Computed values

| Compound | Symmetry | Theory | Result |
|---|---|---|---|
| Ba₂CaO₃ | P3̄m1 | DFT (r2SCAN) | G_Hill 42.72 GPa; E_VRH 109.7 GPa; elastic constant C11 131.5 GPa; elastic constant C12 58.19 GPa; elastic constant C13 56.67 GPa |
| V4CrMn3 | P4/mmm | PET-OMat-S (machine-learned potential) | G_Hill 100.4 GPa; E_VRH 261.6 GPa; elastic constant C11 418.8 GPa; elastic constant C12 120.8 GPa; elastic constant C13 120.7 GPa; elastic constant C33 421.8 GPa |
| GaAl₄AsSb₄ | Cm | MACE-MPA-0 (machine-learned potential) | G_Hill 26.43 GPa; E_VRH 68.26 GPa; ν_VRH 0.291; Vickers hardness (empirical model) 3.991 GPa; polycrystalline longitudinal sound velocity 4.555 km/s; polycrystalline transverse sound velocity 2.473 km/s |
| Ba₂Zn₂AsSbF₂ | P4mm | DFT (PBEsol) | G_Hill 24.48 GPa; E_VRH 63.38 GPa; elastic constant C11 102.5 GPa; elastic constant C12 28.11 GPa; elastic constant C13 36.94 GPa; elastic constant C33 62.54 GPa |